- Mo4S5Se3 (space group Pm), Pm order with 35% unlike pairs: GW (G₀W₀@PBEsol) theoretical VBM–CBM gap 1.08 eV
- tetragonal perovskite TaSrNO₂: HSE06+D3(BJ) theoretical VBM–CBM gap 2.09 eV; vs observed: optical gap 2.2 eV (perovskite, diffuse reflectance)
- ordered Hf₀.₂₅Zr₀.₇₅N (space group Pm-3m): HSEsol theoretical VBM–CBM gap 0.00 eV
- TiZrHfSiO₈ (space group P2), under biaxial strain of +2% in the (100) plane: HSE06 theoretical VBM–CBM gap 4.22 eV
- Ti₈Hf (space group Amm2), ε_biax = +2% in the (001) plane, all other strains zero: PBEsol theoretical VBM–CBM gap 0.00 eV
- Ga₃B₂NP₄ (space group R3m): HSE06 theoretical VBM–CBM gap 0.47 eV
- Li4TiCO6 (space group C2), -2% biaxial strain in the (001) plane: HSE06 theoretical VBM–CBM gap 6.22 eV
- LiAsNF (space group R3m): PBE0@PBE theoretical VBM–CBM gap 3.24 eV